* Al3 Ni2 Ta1 [#123]: SevenNet-0 (machine-learned potential) average volume per atom 14 Å³/atom
* MgZn7S6Se2 [P3m1]: HSE06 (remark: doubtful: it includes the strain energy of another functional's geometry) formation energy per atom -1.0 eV atom⁻¹